Task: estimate the DD-RSH-CAM with spin-orbit coupling result for Pb2P2Se6 [P21/c].
Answer: theoretical band gap 2.24 eV
In experiments on it, the band gap is 1.88 eV (monoclinic, indirect).

Q: What does rev-vdW-DF2 give for Tl2HgS2 [Cmce]?
A: The mean atomic volume is 30.7 Å3/atom.

Task: estimate the r2SCAN+rVV10 result for monoclinic Al2CsCl7 [C2].
Answer: mass per unit volume 2.56 g/cm^3, energy relative to competing phases 27 meV/atom and cohesion energy 3.75 eV atom⁻¹

Q: What does r²SCAN give for tetragonal Pd8Co2Si [P4/mmm]?
A: The mean atomic volume is 14.6 Å3/atom.

Task: estimate the r²SCAN result for tetragonal IrRhLiSb [P4/nmm] (no spin).
Answer: mass per unit volume 12.12 g/cm^3, cohesion energy 4.62 eV atom⁻¹ and density of states at the Fermi energy 0.32 per eV per atom

Task: estimate the an optimally tuned hybrid with spin-orbit coupling result for BaCdO2 [Pnma].
Answer: theoretical band gap 2.77 eV

Task: estimate the the learned potential PET-MAD, at its own relaxed structure and not DFT's result for monoclinic Bi3Ba3K4Se10 [C2/m].
Answer: relaxed volume (MLIP only) 32.92 Å3/atom, ML-potential formation energy at its own relaxed geometry -1.359 eV atom⁻¹ and energy relative to competing phases after MLIP-only relaxation 41 meV/atom

Task: estimate the an optimally tuned hybrid (PBE-based) result for Sr2SiS4 [P21/m].
Answer: optimally tuned short-range exact-exchange fraction 35.3 % and ⟨r²⟩ − ⟨r⟩² of the Wannier function used for tuning 2.03 Å²

Task: estimate the r²SCAN result for Cs2SrGe4 [I-4].
Answer: mass per unit volume 4.00 g/cm^3, energy relative to competing phases 95 meV/atom and cohesion energy 3.00 eV atom⁻¹

Q: What does r2SCAN+U give for tetragonal UAgF6 [P42/mcm] (remark: the magnetic order is undecided)?
A: The maximum local magnetic moment is 0.89 μB, the magnetization is 0.00 T and the energy advantage of parallel spin alignment over the best alternative arrangement is 0.0 meV per magnetic atom.

Q: What does HSE give for Rb2LiFeF6 [P4/mmm]?
A: The magnetization M is 0.00 μ_B/atom.

Q: What does r2SCAN+rVV10 give for MgHg2Se3 [Imm2]?
A: The mass per unit volume is 6.56 g/cm^3, the energy relative to competing phases is 36 meV/atom and the cohesion energy is 2.53 eV atom⁻¹.